First-principles data

hexagonal SrPd2Al in P63/mmc, #194, (10-10)-oriented surface, 7.5 Å film | GAM | E_vac − E_F 3.26 eV
tetragonal CaPt2GeSi in P4/nmm, #129, (100)-oriented surface, 10.6 Å film | rev-vdW-DF2 | E_vac − E_F 4.30 eV
monoclinic Nb3WMo2 in Cm, #8, (010)-oriented surface, 9.6 Å film | r2SCAN | E_vac − E_F 3.88 eV
Sc3Ta2NbC6, (010) film, about 14 Å thick ({11-20} on the underlying hexagonal axes), with Zr for the outermost Sc | HSE06 | E_vac − E_F 3.83 eV
hexagonal LaC8 in P6/mmm, #191, (10-10)-oriented surface, 8.6 Å film | r2SCAN | E_vac − E_F 1.63 eV
Mg3PdCu in Cmcm, (100) surface, 6.7 Å film | HSE06 | E_vac − E_F 3.88 eV
monoclinic MgRh2Zn3 in P21/m, #11, (010)-oriented surface, 6.0 Å film | PBEsol | E_vac − E_F 4.51 eV
trigonal Y3ZnAl2 in P-3m1, #164, (10-10)-oriented surface, 4.4 Å film | LDA | E_vac − E_F 3.43 eV
CaLa2Pd, (100) film, about 11 Å thick (on the ordered crystal's own axes) | r2SCAN | E_vac − E_F 2.76 eV
Ca2N, film with its surfaces parallel to the (11-20) planes, about 7 Å thick, with Ba for the outermost Ca | PBEsol | E_vac − E_F 1.90 eV
TaAu, film with its surfaces parallel to the (101) planes, about 12 Å thick ({111} on the underlying cubic axes), with V for the outermost Ta | HSE06 (remark: doubtful: the result may owe much to the strain of another method's geometry) | E_vac − E_F 4.13 eV
Ta4Mo, film with its surfaces parallel to the (001) planes, about 8 Å thick ({100} on the underlying cubic axes), with Zr for the outermost Ta | HSE06 | E_vac − E_F 3.76 eV
tetragonal Ag3Cu7 in P4/mmm, #123, (101)-oriented surface, 11.2 Å film | HSE06 | E_vac − E_F 4.16 eV
monoclinic Co3PtNi2 in C2/m, #12, (110)-oriented surface, 9.7 Å film | HSE12s | E_vac − E_F 4.32 eV
hexagonal InSn3 in P-6m2, #187, (11-20)-oriented surface, 9.9 Å film | MS1 | E_vac − E_F 4.00 eV
monoclinic Pd8SnSb2 in C2/m, #12, (100)-oriented surface, 13.8 Å film | BEEF-vdW | E_vac − E_F 4.78 eV
monoclinic Y6N5F in C2/m, #12, (010)-oriented surface, 15.5 Å film | PBEsol | E_vac − E_F 2.95 eV
LaZnAs2, film with its surfaces parallel to the (100) planes, about 8 Å thick (on the ordered crystal's own axes), with Mg for the outermost Zn | r2SCAN | E_vac − E_F 3.75 eV
Y2FeC2 in C2/m, (010) surface, 10.0 Å film | HSE06 | E_vac − E_F 3.54 eV
tetragonal Ti2WRu in P4/mmm, #123, (110)-oriented surface, 8.7 Å film | HSE06 | E_vac − E_F 4.67 eV
orthorhombic YGeBi in Cmcm, #63, (001)-oriented surface, 10.4 Å film | r2SCAN | E_vac − E_F 4.10 eV
Y2IrGe, film with its surfaces parallel to the (010) planes, about 8 Å thick (on the ordered crystal's own axes), with Co for the outermost Ir | r2SCAN | E_vac − E_F 3.42 eV
BaRh2Zn in R-3m, (11-20) surface, 8.8 Å film | LDA | E_vac − E_F 3.62 eV
Sc3SiTe2 in C2/m, (010) surface, 12.0 Å film | r2SCAN | E_vac − E_F 3.71 eV